DFT results

Cu2ZnSnSe2S2 (space group Cmm2) | LAK (remark: doubtful: it includes the strain energy of another functional's geometry) | E_f -0.58 eV per atom
CuGeBi (space group F-43m, No. 216) | DFT (LDA) | E_f 0.22 eV per atom
BaCuZn2Ga intermetallic (space group Imm2, No. 44) | vdW-DF3-opt1 (remark: doubtful: it includes the strain energy of another functional's geometry) | E_f -0.23 eV per atom
ordered Sn0.5Si0.5C3 (space group P3m1, No. 156) | hybrid DFT (HSE06) | E_f 1.08 eV per atom
MgAgAs (space group P4/nmm) | PET-MAD-S 1.6 (machine-learned potential) | E_f -0.36 eV per atom
HgInPS (space group R3m, No. 160) | PET-MAD-S 1.6 (machine-learned potential) | E_f -0.35 eV per atom
Li4H2O2BrCl (space group Pm, No. 6) | DFT-PBEsol | E_f -1.64 eV per atom
SrO4Br2 (space group Ccce) | BLYP+D3(BJ) | E_f -1.05 eV per atom